[r2SCAN+rVV10] amorphous HfSiO4, reaction Hf-O + CH3OH → Hf-OCH3 + H-O of one molecule with one Hf-O bond, at one 1.98 Å bond picked for a low transition state, with the attacked Hf bonded to 6 O, and the leaving O to 1 Si and 1 Hf at an angle of 142° to the bond, at the transition state (remark: a learned potential made the glass; other bonds change too; the attacked bond doesn't fully break; a higher saddle may lie on the way): Bader charge of the attacked Hf = 2.67 e, Bader charge of the leaving O = -1.48 e, Bader charge of the molecule's O = -1.23 e, Bader charge of the transferred H = 0.63 e
[r2SCAN+rVV10] amorphous Hf2Si2O5N2, reaction Hf-O + HCl → Hf-Cl + H-O of one molecule with one Hf-O bond, at one 1.97 Å bond picked as typical, with the attacked Hf bonded to 4 O and 2 N, and the leaving O to 2 Hf at an angle of 132° to the bond, before the molecule comes (remark: a learned potential made the glass): Bader charge of the attacked Hf = 2.56 e, Bader charge of the leaving O = -1.23 e
[r2SCAN+rVV10] vitreous HfAl2O5, reaction Hf-O + HCl → Hf-Cl + H-O of one molecule with one Hf-O bond, at one 3.89 Å bond picked for a low transition state and for a low product, with the attacked Hf bonded to 6 O, and the leaving O to 1 Al and 2 Hf at angles of 64°, 67° and 134° to the bond, in the product (remark: a learned potential made the glass; other bonds change too; the molecule falls apart with no barrier; the attacked bond doesn't fully break): Bader charge of the attacked Hf = 2.60 e, Bader charge of the leaving O = -1.44 e, Bader charge of the molecule's Cl = -0.71 e, Bader charge of the transferred H = 0.62 e